DFT results

Q: What does DFT (r2SCAN) give for GaPt₈Pd₂ (C2/m)?
A: The permittivity at 633 nm (ε1) is -19 and the permittivity at 633 nm (ε2) is 26.

Q: What does r2SCAN+rVV10 shifted to the HSE06 gap give for CuBi₂F₁₂ (P1̄)?
A: The refractive index at 589 nm (at 32° from c) is 1.70, the refractive index at 589 nm (at 13° from b) is 1.71 and the refractive index at 589 nm (at 44° from a) is 1.94.

Q: What does r2SCAN+rVV10 give for TlAc₂CaN (P4/mmm)?
A: The permittivity at 633 nm (ε1) is 4.6 and the permittivity at 633 nm (ε2) is 16.

Q: What does r2SCAN+rVV10 give for In₄SbTe₃ (I4/mmm)?
A: The unscreened plasma energy of free electrons is 6.20 eV, the least unscreened plasma energy over polarisations is 6.02 eV, the lowest plasmon is 14.15 eV, the sunlight absorbed by an opaque piece is 41 %, the daylight through a 10 nm film is 20 % and the width of hyperbolic range is 0.00 eV.

Task: estimate the DFT (r2SCAN) result for ThNa₂GeS₄ (P2/m).
Answer: quadrupole coupling size (Ge) 7.46 MHz and highest NQR line (Ge) 1.24 MHz

Q: What does DFT (r2SCAN) give for EuKO₂ (P6₃/mmc)?
A: The electron mass (in the ab plane) is 6.9 m_e and the electron mass (along c) is 21 m_e.

Q: What does r2SCAN+U give for BaLaPuO6 (P-31c)?
A: The site moments (Pu) is 1.25 μB and the site moments (O) is -0.08 μB.

Q: What does r2SCAN+rVV10 give for IrLa₄Se₂S (P2/m)?
A: The volume is 27.5 Å³/atom.

Q: What does DFT (r2SCAN) give for Rb2NaZn2F7 (I4/mmm)?
A: The mean Bader basin volume (Rb) is 24.2 Å³, the mean Bader basin volume (Na) is 10.0 Å³, the mean Bader basin volume (Zn) is 8.3 Å³ and the mean Bader basin volume (F) is 14.6 Å³.

Task: estimate the r2SCAN+rVV10 result for C₉H₇CrNO₃ (P1̄).
Answer: electrons per atom (filled shells, N 2p) 4.1, band centre from the valence band top (filled shells, N 2p) -6.09 eV, electrons per atom (filled shells, H 1s) 0.6, band centre from the valence band top (filled shells, H 1s) -7.19 eV, electrons per atom (filled shells, Cr 3d) 5.3 and band centre from the valence band top (filled shells, Cr 3d) -1.40 eV

Task: estimate the r2SCAN shifted to the HSE06 gap result for AlAgSi₃O₈ (P1̄).
Answer: refractive index at 589 nm (at 37° from c) 1.59, refractive index at 589 nm (at 53° from c) 1.60 and refractive index at 589 nm (at 30° from b) 1.60

Task: estimate the DFT (r2SCAN) result for ordered Hf₀.₂₅Zr₀.₇₅Si (Pm).
Answer: computed band gap 0.00 eV